DFT results

According to r2SCAN+rVV10, the band of the skeletal bend at C bonded to Ni, O and Rh (mixed with the skeletal bend at Ni bonded to three C and three Rh; skeletal bend at Rh bonded to C, Ni and 9 Rh; the higher in wavenumber of 2 such; 3 modes per cell) at the reacting site after the step Ni(CO)4 → Ni(CO)3* + CO* on Rh(111) with no preadsorbed species (computational cell 1.0 nm² in area) (remark: not checked against measurements; the product may have lower forms) has an IR band intensity per simulation cell (electric field along the surface normal) of 3.7 km/mol.